DFT results

Formula & Symmetry & Case & Functional & Remark & Result \\
\hline
Ca2ScMoO6 & C2/m & Ta at the Mo position, 1 in 4 & DFT (r2SCAN) & - & density of states within about 0.4 eV of the Fermi energy 0.145 states/eV per atom; spin polarisation of the electronic states near the Fermi level 89.42 %; total spin magnetic moment of the cell 3 μB; largest local magnetic moment (spin contribution) 0.623 μB \\
Ba2MgRuO6 & Fm-3m & Os substituting for Ru, 1 in 4 & DFT (PBEsol) & not the ground state & density of states within about 0.4 eV of the Fermi energy 0.412 states/eV per atom; spin polarisation of the electronic states near the Fermi level 35.42 %; total spin magnetic moment of the cell 6.294 μB; largest local magnetic moment (spin contribution) 1.127 μB \\
Hf2RuSi2 & P4/mbm & neutral Si self-interstitial, 30-atom cell & hybrid DFT (HSE06) & - & density of states within about 0.4 eV of the Fermi energy 0.256 states/eV per atom \\
Ta2Sn3Se10 & P-3m1 & neutral Li at an interstitial site, 45-atom cell & HSE03 & - & density of states within about 0.4 eV of the Fermi energy 0.311 states/eV per atom \\
CaAg6Al6 & C2/m & - & r2SCAN+D3(BJ)-ATM & - & density of states within about 0.4 eV of the Fermi energy 0.269 states/eV per atom \\
Rh4CuZnGa2 & P4/mmm & neutral Rh-on-Zn antisite, 32-atom cell & DFT (r2SCAN) & - & density of states within about 0.4 eV of the Fermi energy 0.676 states/eV per atom \\
Ba5InSi2 & Fmmm & Cd at the In position, 1 in 4 & mBEEF & - & density of states within about 0.4 eV of the Fermi energy 0.781 states/eV per atom \\
Sn6GeSi5 & Pm & - & hybrid DFT (HSE06) & - & density of states within about 0.4 eV of the Fermi energy 0.029 states/eV per atom \\